Sc2Rh6B (Fm-3m), (111)-oriented surface, 13.7 Å film | r²SCAN | average distance from each atom to its closest neighbor 2.213 angstrom | z_max − z_min of the slab's atomic positions 11.48 angstrom | shortest interatomic distance 2.034 angstrom
IrRh (Pmmn), (110) surface, 4.4 Å film | r²SCAN | average distance from each atom to its closest neighbor 2.613 angstrom | z_max − z_min of the slab's atomic positions 2.197 angstrom | shortest interatomic distance 2.584 angstrom
clinocervantite (SbO2), (001)-oriented surface, 9.1 Å film | GGA-PBEsol | average distance from each atom to its closest neighbor 1.977 angstrom | z_max − z_min of the slab's atomic positions 8.908 angstrom | shortest interatomic distance 1.933 angstrom
ZrPd6Au2 (C2/m), (100)-oriented surface, 12.6 Å film | r²SCAN | average distance from each atom to its closest neighbor 2.739 angstrom | z_max − z_min of the slab's atomic positions 11.36 angstrom | shortest interatomic distance 2.643 angstrom
SrLaAsS (R3m), (11-20) surface, 6.5 Å film | HSE | average distance from each atom to its closest neighbor 2.928 angstrom | z_max − z_min of the slab's atomic positions 4.573 angstrom | shortest interatomic distance 2.865 angstrom
TiPt3Si6 (P3m1), (11-20)-oriented surface, 3.8 Å film | r²SCAN | average distance from each atom to its closest neighbor 2.371 angstrom | z_max − z_min of the slab's atomic positions 2.449 angstrom | shortest interatomic distance 2.325 angstrom
FeF2 (Pbcn), (001)-oriented surface, 9.8 Å film | GGA-PBEsol (remark: not the ground state) | average distance from each atom to its closest neighbor 1.992 angstrom | z_max − z_min of the slab's atomic positions 8.624 angstrom | shortest interatomic distance 1.933 angstrom
ZnNbF6 (P312), (11-20) surface, 10.0 Å film | r²SCAN | average distance from each atom to its closest neighbor 1.927 angstrom | z_max − z_min of the slab's atomic positions 10.37 angstrom | shortest interatomic distance 1.776 angstrom
Hf2TiN (Immm), (010) surface, 6.1 Å film | r²SCAN | average distance from each atom to its closest neighbor 2.152 angstrom | z_max − z_min of the slab's atomic positions 4.419 angstrom | shortest interatomic distance 1.941 angstrom
Cd4ZnTe5 (Cm), (010) surface, 9.0 Å film | HSE | average distance from each atom to its closest neighbor 2.727 angstrom | z_max − z_min of the slab's atomic positions 7.414 angstrom | shortest interatomic distance 2.607 angstrom
InSbTe3 (Pnma), sheet, 2 layers | r2SCAN+D3(BJ) | average distance from each atom to its closest neighbor 2.797 angstrom | height difference Δz between the highest and lowest atoms 12.93 angstrom | mean interlayer d-spacing 7.288 angstrom
MgZrPdZn (F-43m), (110)-oriented surface, 4.6 Å film | r²SCAN | average distance from each atom to its closest neighbor 2.663 angstrom | z_max − z_min of the slab's atomic positions 2.582 angstrom | shortest interatomic distance 2.599 angstrom
LaZn4 (Cmcm), (110)-oriented surface, 21.3 Å film | r²SCAN | average distance from each atom to its closest neighbor 2.643 angstrom | z_max − z_min of the slab's atomic positions 19.34 angstrom | shortest interatomic distance 2.455 angstrom
Co4Ni3 (P6_3/m), (0001)-oriented surface, 7.9 Å film | r²SCAN | average distance from each atom to its closest neighbor 2.408 angstrom | z_max − z_min of the slab's atomic positions 5.938 angstrom | shortest interatomic distance 2.392 angstrom
Ag3PSe4 (Pmn2_1), (100)-oriented surface, 15.7 Å film | r²SCAN | average distance from each atom to its closest neighbor 2.368 angstrom | z_max − z_min of the slab's atomic positions 15.78 angstrom | shortest interatomic distance 2.183 angstrom
ThIrSi3 (I4mm), (100) surface, 4.2 Å film | r²SCAN | average distance from each atom to its closest neighbor 2.535 angstrom | z_max − z_min of the slab's atomic positions 2.421 angstrom | shortest interatomic distance 2.384 angstrom
BaCo2Si2, (101)-cut slab, about 11 Å thick (on the ordered crystal's own axes), with Ge for the outermost Si | GGA-PBEsol | average distance from each atom to its closest neighbor 2.427 angstrom | height difference Δz between the highest and lowest atoms 10.21 angstrom | substituent–host NN distance in the slab 2.210 angstrom
Ta3V2Mo3 (Immm), (010) surface, 6.7 Å film | r²SCAN | average distance from each atom to its closest neighbor 2.656 angstrom | z_max − z_min of the slab's atomic positions 4.520 angstrom | shortest interatomic distance 2.550 angstrom
LaHfRh2 (P4/mmm), (110)-oriented surface, 4.6 Å film | r²SCAN | average distance from each atom to its closest neighbor 2.696 angstrom | z_max − z_min of the slab's atomic positions 2.790 angstrom | shortest interatomic distance 2.556 angstrom
MnBr2 (P63mc), sheet, 1 layer | rev-vdW-DF2 | average distance from each atom to its closest neighbor 2.683 angstrom | height difference Δz between the highest and lowest atoms 3.039 angstrom | length of lattice vector a 3.830 angstrom
CaCu2Si (R-3m), (11-20)-oriented surface, 4.1 Å film | r²SCAN | average distance from each atom to its closest neighbor 2.475 angstrom | z_max − z_min of the slab's atomic positions 2.072 angstrom | shortest interatomic distance 2.342 angstrom
Au6Ag5In (Immm), (001) surface, 18.2 Å film | r²SCAN | average distance from each atom to its closest neighbor 2.877 angstrom | z_max − z_min of the slab's atomic positions 16.75 angstrom | shortest interatomic distance 2.822 angstrom
TiMoC (R3m), (11-20)-oriented surface, 4.5 Å film | r²SCAN | average distance from each atom to its closest neighbor 2.019 angstrom | z_max − z_min of the slab's atomic positions 2.981 angstrom | shortest interatomic distance 1.945 angstrom
Zn2SiO4 (I-42m), (100)-oriented surface, 11.8 Å film | r²SCAN | average distance from each atom to its closest neighbor 1.710 angstrom | z_max − z_min of the slab's atomic positions 11.46 angstrom | shortest interatomic distance 1.597 angstrom
CrMn2Ni (P4/mmm), (110) surface, 8.2 Å film | GGA-PBEsol (remark: doubtful) | average distance from each atom to its closest neighbor 2.414 angstrom | z_max − z_min of the slab's atomic positions 6.316 angstrom | shortest interatomic distance 2.377 angstrom
Nb8Mn (I4/mmm), (100)-oriented surface, 4.8 Å film | r²SCAN | average distance from each atom to its closest neighbor 2.647 angstrom | z_max − z_min of the slab's atomic positions 2.817 angstrom | shortest interatomic distance 2.582 angstrom
Bi2SSeI2 (Pm), 2D sheet, 1 layer | HSE06+D3 | average distance from each atom to its closest neighbor 2.878 angstrom | height difference Δz between the highest and lowest atoms 3.981 angstrom | length of lattice vector a 4.201 angstrom | unit-cell parameter b 7.395 angstrom
PdAsS (P2_13), (001)-oriented surface, 5.9 Å film | r²SCAN | average distance from each atom to its closest neighbor 2.298 angstrom | z_max − z_min of the slab's atomic positions 4.275 angstrom | shortest interatomic distance 2.224 angstrom
RhPt2Ga2 (P-3m1), (11-20) surface, 8.2 Å film | r²SCAN | average distance from each atom to its closest neighbor 2.489 angstrom | z_max − z_min of the slab's atomic positions 6.459 angstrom | shortest interatomic distance 2.470 angstrom
Rh3NiGa2 (P-3m1), (11-20) surface, 6.3 Å film | r²SCAN | average distance from each atom to its closest neighbor 2.517 angstrom | z_max − z_min of the slab's atomic positions 4.323 angstrom | shortest interatomic distance 2.480 angstrom
TiBr2 (C2/m), 2D sheet, 2 layers | r2SCAN+D3(BJ) | average distance from each atom to its closest neighbor 2.590 angstrom | height difference Δz between the highest and lowest atoms 10.49 angstrom | mean interlayer d-spacing 6.709 angstrom
MnRu2As (Fm-3m), (110) surface, 4.2 Å film | GGA-PBEsol | average distance from each atom to its closest neighbor 2.509 angstrom | z_max − z_min of the slab's atomic positions 2.354 angstrom | shortest interatomic distance 2.502 angstrom